BaPb$_{3}$Ti$_{4}$O$_{12}$ (space group I4mm) by DFT-PBE => mixing energy relative to PbTiO$_{3}$ and BaTiO$_{3}$ in the P4mm structure -0.022 meV atom⁻¹
BaPbTi$_{2}$O$_{6}$ (space group P4mm) by PBE+U (remark: doubtful: it includes the strain energy of another functional's geometry) => mixing energy relative to PbTiO$_{3}$ and BaTiO$_{3}$ in the P4mm structure 7.012 meV atom⁻¹